wurtzite GaN alloyed with B at 4.17% of the cation sites, (0001) film at +1% biaxial strain, one quasi-random Ga46B2N48 cell, lowest unconstrained path found for polarization reversal in 48 formula units by HSE06 on r2SCAN+rVV10 geometries (remark: not checked against measurements) -> polarization reversal barrier 102.3 meV per formula unit
wurtzite AlN co-doped with Zn (8.33% of cation sites) and Si (8.33% of cation sites), (0001) film at +2% biaxial strain, one quasi-random Al40Zn4Si4N48 cell, uniform polarization reversal through the layered hexagonal structure by PBEsol (remark: not checked against measurements) -> polarization reversal barrier 278.6 meV per formula unit, energy of the switched state referenced to the as-built state, dopants staying on the same sites 0.7 meV per formula unit, half the switched polarization along c 126.0 μC cm⁻²
wurtzite GaN with Sc on 16.7% of the cation sites, (0001) film at +1% biaxial strain, one quasi-random Ga40Sc8N48 cell, uniform polarization reversal through the layered hexagonal structure by PBEsol (remark: not checked against measurements) -> polarization reversal barrier 373.2 meV per formula unit, energy of the switched state referenced to the as-built state, dopants staying on the same sites 0.1 meV per formula unit
wurtzite AlN with In on 16.7% of the cation sites, (0001) film at +3% biaxial strain, one quasi-random Al40In8N48 cell, lowest unconstrained path found for polarization reversal in 48 formula units by HSE06 on r2SCAN+rVV10 geometries (remark: not checked against measurements) -> polarization reversal barrier 77.6 meV per formula unit
Pca2_1 Hf$_{0.5}$Zr$_{0.5}$O$_{2}$:(Y,Ga) with 6.25% Y and 6.25% Ga on the cation sublattice and 3.12% charge-compensating V_O on the O sublattice, stress-free, one quasi-random Hf14Zr14Y2Ga2O62 cell, uniform polarization reversal with the polar and spacer layers swapping roles by r2SCAN+rVV10 (remark: not checked against measurements) -> polarization reversal barrier 49.4 meV per formula unit, energy of the switched state referenced to the as-built state, dopants staying on the same sites 44.0 meV per formula unit, half the switched polarization along c 38.8 μC cm⁻²
polar Pca2₁ phase of ZrO$_{2}$ with 3.12 cat.% C, stress-free, one quasi-random Zr31CO64 cell, uniform polarization reversal through the tetragonal structure by HSE06 on r2SCAN+rVV10 geometries (remark: not checked against measurements) -> polarization reversal barrier 84.1 meV per formula unit
Hf$_{0.5}$Zr$_{0.5}$O$_{2}$:B (Pca2₁, 6.25% cation-site substitution, 1.56% of O sites vacant for charge balance), stress-free, one quasi-random Hf15Zr15B2O63 cell, lowest unconstrained path found for polarization reversal in 32 formula units by PBEsol (remark: not checked against measurements) -> polarization reversal barrier 66.8 meV per formula unit
Ti-substituted wurtzite Al$_{0.67}$Sc$_{0.33}$N (cation-site fraction 6.25%) with compensating cation vacancies (cation-site fraction 2.08%), stress-free, one quasi-random Al28Sc16Ti3N48 cell, lowest unconstrained path found for polarization reversal in 48 formula units by HSE06 on r2SCAN+rVV10 geometries (remark: not checked against measurements) -> polarization reversal barrier 32.6 meV per formula unit
polar Pca2₁ phase of Hf$_{0.5}$Zr$_{0.5}$O$_{2}$ with 6.25 cat.% Si, (111) film at -2% biaxial strain, one quasi-random Hf15Zr15Si2O64 cell, uniform polarization reversal with the polar and spacer layers swapping roles by r2SCAN+rVV10 (remark: not checked against measurements; the path passes a structure below both polar states) -> polarization reversal barrier 11.7 meV per formula unit
HfO$_{2}$:Ni (Pca2₁, 6.25% cation-site substitution, 3.12% of O sites vacant for charge balance), stress-free, one quasi-random Hf30Ni2O62 cell, uniform polarization reversal through the tetragonal structure by LDA (remark: not checked against measurements; the tetragonal structure is distorted) -> polarization reversal barrier 60.2 meV per formula unit, energy of the switched state referenced to the as-built state, dopants staying on the same sites 8.4 meV per formula unit, half the switched polarization along c 48.5 μC cm⁻²
Pca2_1 HfO$_{2}$:(La,Al) with 3.12% La and 3.12% Al on the cation sublattice and 1.56% charge-compensating V_O on the O sublattice, stress-free, one quasi-random Hf30LaAlO63 cell, uniform polarization reversal with the polar and spacer layers swapping roles by r2SCAN+rVV10 (remark: not checked against measurements; another path to the same state is lower) -> polarization reversal barrier 83.7 meV per formula unit
Hf$_{0.5}$Zr$_{0.5}$O$_{2}$:Ga (Pca2₁, 6.25% cation-site substitution, 1.56% of O sites vacant for charge balance), (111) film at -1% biaxial strain, one quasi-random Hf15Zr15Ga2O63 cell, lowest unconstrained path found for polarization reversal in 32 formula units by HSE06 on r2SCAN+rVV10 geometries (remark: not checked against measurements) -> polarization reversal barrier 17.6 meV per formula unit
polar orthorhombic (Pca21) HfO2 with Ti on 18.8% of the cation sites, stress-free, one quasi-random Hf26Ti6O64 cell, uniform polarization reversal with oxygen crossing the cation planes, through Pbcm by r2SCAN+rVV10 (remark: not checked against measurements) -> polarization reversal barrier 120.3 meV per formula unit, energy of the switched state referenced to the as-built state, dopants staying on the same sites -1.7 meV per formula unit, half the switched polarization along c 70.6 μC cm⁻²
ZrO$_{2}$ (polar orthorhombic, No. 29) doped with Ga and Ta on 6.25% and 6.25% of the cation sites respectively, stress-free, one quasi-random Zr28Ga2Ta2O64 cell, uniform polarization reversal through the tetragonal structure by PBEsol (remark: not checked against measurements) -> polarization reversal barrier 24.5 meV per formula unit, energy of the switched state referenced to the as-built state, dopants staying on the same sites 2.4 meV per formula unit, half the switched polarization along c 49.6 μC cm⁻²
wurtzite Al$_{0.67}$Sc$_{0.33}$N alloyed with La at 8.33% of the cation sites, (0001) film at +3% biaxial strain, one quasi-random Al28Sc16La4N48 cell, lowest unconstrained path found for polarization reversal in 48 formula units by PBEsol (remark: not checked against measurements) -> polarization reversal barrier 36.0 meV per formula unit
polar orthorhombic (Pca21) ZrO2 with Y on 6.25% of the cation sites, Ge on 3.12% of the cation sites and compensating vacancies on 1.56% of the O sites, stress-free, one quasi-random Zr29Y2GeO63 cell, uniform polarization reversal with the polar and spacer layers swapping roles by PBEsol (remark: not checked against measurements) -> polarization reversal barrier 30.7 meV per formula unit, energy of the switched state referenced to the as-built state, dopants staying on the same sites 21.2 meV per formula unit, half the switched polarization along c 46.2 μC cm⁻²